With DFT-PBEsol, we obtain for K2PtI3Br (Amm2) a cell volume per atom of 38.8 Å³ per atom.
Calculations on ordered SiSe0.5S0.5 (P1) with r2SCAN+rVV10 yield a cell volume per atom of 23.3 Å³ per atom.
Calculations on WMo2Ge6 (Immm) with DFT-r2SCAN yield a cell volume per atom of 15.0 Å³ per atom.
Calculations on the Ag-Al compound AgAl7 (R-3m) with r2SCAN+D3(BJ)-ATM yield a cell volume per atom of 15.9 Å³ per atom.
Calculations on SrGa2Al (Pnma) with PET-OMat-S (machine-learned potential) yield a cell volume per atom of 23.4 Å³ per atom.
Calculations on CoSbO4 (C2/c) with DFT-r2SCAN yield a cell volume per atom of 12.2 Å³ per atom.
Calculations on Sr2AlGeAs (P21/m) with MACE-MPA-0 (machine-learned potential) yield a cell volume per atom of 29.9 Å³ per atom.
With MACE-MPA-0+D3(BJ) (machine-learned potential), we obtain for La2Sc2N2O3 (Cm) a cell volume per atom of 15.4 Å³ per atom.
With DFT-PBEsol, we obtain for InAsS3 (Immm) (remark: doubtful: it relaxed to a cell whose proportions differ from the given one's by over 8%) a cell volume per atom of 23.5 Å³ per atom.
Calculations on ordered K0.2Na0.8I (Immm) with DFT-HSE06 yield a cell volume per atom of 36.5 Å³ per atom.
Calculations on YSc5S6 (C2/m) with DFT-r2SCAN yield a cell volume per atom of 18.3 Å³ per atom.
Calculations on the Fe-Co-Pd compound FeCo3Pd3 (Imm2) with DFT-PBEsol yield a cell volume per atom of 12.5 Å³ per atom.
With SevenNet-0 (machine-learned potential), we obtain for TiFe2Zn20 (Fd-3m) a cell volume per atom of 14.5 Å³ per atom.
Calculations on ordered Ta0.5Nb0.5Au2 (Cmmm) with BEEF-vdW yield a cell volume per atom of 17.8 Å³ per atom.
With DFT-PBEsol, we obtain for TaRuCu2 (I4/mmm) a cell volume per atom of 13.4 Å³ per atom.
With DFT-r2SCAN, we obtain for YInAl2 (P4/mmm) a cell volume per atom of 20.8 Å³ per atom.